Calculated properties

Formula  Case  Method  Remark  Result
bare monoclinic HfO2(-111)  surface O atom (bonded to H and 2 Hf; donating an H bond to I; 0.1 Å above the adsorbate-free surface's top heavy atom) beside reacted HI (split into I (on Hf) and H (on O)), coverage 0.76 per nm²  PBEsol ΔSCF on r2SCAN+rVV10 geometries  its lab check passed, but had no case like this; other products may be lower  O 1s binding energy (referenced to the vacuum level of the adsorbate-free surface, calibrated to one measured line) 536.87 eV; O 1s BE shift from the substrate signal 1.22 eV
α-cristobalite SiO2(101) with 4.9 Si-H sites per nm²  O atom (in C5H9O2; bonded to C, and to Si of the surface; accepting an H bond from O) of reacted acetylacetone (enol) (turned into C5H9O2 (with H from the slab, on Si)), coverage 0.61 per nm²  r2SCAN ΔSCF on r2SCAN+rVV10 geometries  its lab check passed, but had no case like this; other products may be lower  O 1s binding energy (referenced to the vacuum level of the adsorbate-free surface, calibrated to one measured line) 537.55 eV; O 1s BE shift from the substrate signal -0.18 eV; O 1s initial-state shift vs. the substrate line 0.10 eV; core-hole screening contribution to the O 1s BE shift relative to the substrate signal -0.28 eV
a-InGaZnO4 (6.9 OH/nm²)  O atom (in C6H17HfN2O; bonded to H and Hf) of the adsorbed product of the step O-Hf(NEtMe)3* + H2O → O-Hf(NEtMe)2(OH)* + HNEtMe (earlier: Hf(NEtMe)4 binds at O-H and loses NEtMe as HNEtMe), coverage 0.86 per nm²  PBEsol ΔSCF on r2SCAN+rVV10 geometries  its lab check passed, but had no case like this; one small patch, and a learned potential made the glass; the surface is metastable, as it has a lower form; the product may have lower forms  O 1s binding energy (referenced to the vacuum level of the adsorbate-free surface, calibrated to one measured line) 535.96 eV; O 1s BE shift from the substrate signal 1.31 eV
hydroxylated anatase TiO2(001), with 4.7 terminal OH per nm²  surface O atom (bonded to 2 Ti, and to Mo of the adsorbate; 1.1 Å below the adsorbate-free surface's top heavy atom) beside the adsorbed product of the step O-H* + MoO2Cl2 → O-MoO2Cl* + HCl, coverage 0.78 per nm²  HSE06 ΔSCF on r2SCAN+rVV10 geometries  its lab check passed, but had no case like this; the real surface's full reconstruction is left out; the product may have lower forms  O 1s binding energy (referenced to the vacuum level of the adsorbate-free surface, calibrated to one measured line) 536.18 eV; O 1s BE shift from the substrate signal 0.42 eV
surface-hydroxylated (0001) α-Al2O3 (areal density of bridging OH = 15.3 nm⁻²)  surface O atom (bonded to H and 2 Al, and to Al of the adsorbate; 0.1 Å above the adsorbate-free surface's top heavy atom) beside the adsorbed product of the step O-H* + O-AlEt2* → (O)2AlEt* + C2H6 (earlier: AlEt3 monomer binds at O-H and loses Et as C2H6), coverage 0.73 per nm²  HSE06 ΔSCF on r2SCAN+rVV10 geometries  its lab check passed, but had no case like this; the product may have lower forms  O 1s binding energy (referenced to the vacuum level of the adsorbate-free surface, calibrated to one measured line) 537.13 eV; O 1s BE shift from the substrate signal 2.97 eV
bare wurtzite ZnO(10-10) surface  O atom (in C4H10AlO; bonded to C and Al, and to Zn of the surface) of the adsorbed product of the step AlMe2(OiPr) → AlMe(OiPr)* + Me*, coverage 0.75 per nm²  r2SCAN ΔSCF on r2SCAN+rVV10 geometries  its lab check passed, but had no case like this; the product may have lower forms  O 1s binding energy (referenced to the vacuum level of the adsorbate-free surface, calibrated to one measured line) 536.86 eV; O 1s BE shift from the substrate signal 1.39 eV; O 1s initial-state shift vs. the substrate line 0.41 eV; core-hole screening contribution to the O 1s BE shift relative to the substrate signal 0.98 eV
Si(100)-(2×1):F with F–Si–Si–F dimers  O atom (bonded to C and Al, and to Si of the surface) of intact adsorbed AlMe2(OiPr), coverage 0.85 per nm²  HSE06 ΔSCF on r2SCAN+rVV10 geometries  its lab check passed, but had no case like this; at best metastable, as a reacted form is lower  O 1s binding energy (referenced to the vacuum level of the adsorbate-free surface, calibrated to one measured line) 538.93 eV
clean (111) facet of bixbyite-structured Y2O3  surface O atom (bonded to H and 3 Y; 0.2 Å above the adsorbate-free surface's top heavy atom) beside reacted HBr (split into Br (on Y) and H (on O)), coverage 0.52 per nm²  r2SCAN ΔSCF on r2SCAN+rVV10 geometries  its lab check passed, but had no case like this; other products may be lower  O 1s binding energy (referenced to the vacuum level of the adsorbate-free surface, calibrated to one measured line) 536.43 eV; O 1s BE shift from the substrate signal 2.62 eV; O 1s initial-state shift vs. the substrate line 1.24 eV; core-hole screening contribution to the O 1s BE shift relative to the substrate signal 1.38 eV
hydroxylated (0001) slab of hexagonal La2O3 (OH coverage: 10.0 nm⁻²)  surface O atom (bonded to O and 5 La; 3.5 Å below the adsorbate-free surface's top heavy atom) beside reacted XeF2 (split into Xe (with no bond to the surface) and 2 × F (on La)), coverage 0.83 per nm²  PBEsol ΔSCF on r2SCAN+rVV10 geometries  its lab check passed, but had no case like this; one of several forms of this termination; the surface is metastable, as it has a lower form; other products may be lower; a little less sure, as it converged slowly  O 1s binding energy (referenced to the vacuum level of the adsorbate-free surface, calibrated to one measured line) 535.32 eV
Si0.5Ge0.5(100) with Si–OH and Ge–H on every dimer, alternating sides along the dimer row  surface O atom (bonded to H and Si, and to Hf of the adsorbate; donating an H bond to O; 0.2 Å above the adsorbate-free surface's top heavy atom) beside intact adsorbed Hf(NMe2)4, coverage 0.82 per nm²  PBEsol ΔSCF on r2SCAN+rVV10 geometries  its lab check passed, but had no case like this; one random arrangement of the alloy; at best metastable, as a reacted form is lower  O 1s binding energy (referenced to the vacuum level of the adsorbate-free surface, calibrated to one measured line) 536.33 eV
(001)-oriented monoclinic ZrO2 after surface hydroxylation (7.5 × 10¹⁴ OH/cm² in bridging sites)  surface O atom (bonded to 2 Zr, and to Ti of the adsorbate; 0.9 Å below the adsorbate-free surface's top heavy atom; one of 2 alike) beside the adsorbed product of the step O-H* + Ti(OiPr)4 → O-Ti(OiPr)3* + iPrOH, coverage 0.93 per nm²  r2SCAN ΔSCF on r2SCAN+rVV10 geometries  its lab check passed, but had no case like this; the product may have lower forms  O 1s binding energy (referenced to the vacuum level of the adsorbate-free surface, calibrated to one measured line) 534.63 eV; O 1s BE shift from the substrate signal -0.39 eV; O 1s initial-state shift vs. the substrate line -0.40 eV; core-hole screening contribution to the O 1s BE shift relative to the substrate signal 0.01 eV
AlN(10-10) slab with each top Al terminated by a single OH and each top N by a single H  surface O atom (bonded to H and Al, and to In of the adsorbate; accepting an H bond from N, donating an H bond to O; level with the adsorbate-free surface's top heavy atom) beside intact adsorbed InMe3, coverage 1.08 per nm²  HSE06 ΔSCF on r2SCAN+rVV10 geometries  its lab check passed, but had no case like this; the surface is metastable, as it has a lower form  O 1s binding energy (referenced to the vacuum level of the adsorbate-free surface, calibrated to one measured line) 536.42 eV